DFT results

Within transition-state theory on HSE06-D3(BJ)//r2SCAN+rVV10, the reaction O-Sb(NMe2)2* + H2S → O-Sb(NMe2)(SH)* + HNMe2 (co-reactant's ligand exchange; following O-H* + Sb(NMe2)3 → O-Sb(NMe2)2* + HNMe2; the grafted Sb is bonded to one O of the surface) on hydroxylated (101) surface of α-cristobalite SiO2, 4.9 OH nm⁻², all single silanols (1.63 nm² cell) (remark: r2SCAN+rVV10 missed its lab check on barriers) is found to have a log rate (base 10, s⁻¹ per free site) with the gas at 1 Torr as the initial state, at 100 °C of 2.6, a log rate (base 10, s⁻¹ per free site) with the gas at 1 Torr as the initial state, at 200 °C of 2.4, a log rate (base 10, s⁻¹ per free site) with the gas at 1 Torr as the initial state, at 300 °C of 2.3, a log rate (base 10, s⁻¹ per free site) with the gas at 1 Torr as the initial state, at 400 °C of 2.3, a log10 of the rate coefficient in s⁻¹ for crossing the barrier out of the adsorbed state at 100 °C of 7.0 and a log10 of the rate coefficient in s⁻¹ for crossing the barrier out of the adsorbed state at 200 °C of 8.0.